Calculated properties

Within r2SCAN meta-GGA, VAs2 in C2/m is found to have a ρ_calc of 6.94 g/cm^3, an energy above the convex hull of competing phases of 7 meV per atom, a cohesive energy of the solid of 3.90 eV/atom and a total density of states (TDOS) at E_F of 0.13 per eV per atom.
As measured, NaBiO3 (R-3) has a density of 6.5 g/cm³ (given as relative density). Within r2SCAN meta-GGA, sodium bismuthate (NaBiO3) in #161 is found to have a ρ_calc of 7.06 g/cm^3, an energy above the convex hull of competing phases of 44 meV per atom and a cohesive energy of the solid of 3.59 eV/atom.